With PBEsol, we obtain for Ga1 In1 N3 Sc1 (P3m1, trigonal) (uniaxially strained by +1.5% along [0001]) an energy relative to the unstrained cell of 2.720 meV/atom and a uniaxial stress, positive in tension of 5.367 GPa.

With HSE06, we obtain for Au2 Co2 Mo1 (P-3m1, trigonal) (remark: without LO-TO splitting) a top optical phonon of 248 cm⁻¹.

With rVV10, we obtain for Zr2VZn (P4/mmm) (on the lattice of Ti2VZn) a density of states within about 0.2 eV of the Fermi level of 1.065 states/eV per atom and a mean Fermi velocity of 3.178 10⁵ m/s.

Calculations on Ge1 Pd1 Ti1 (P-62m, hexagonal) (+3.6% isotropic strain within the (0001) plane) with WC yield a density of states within about 0.2 eV of the Fermi level of 0.447 states/eV per atom.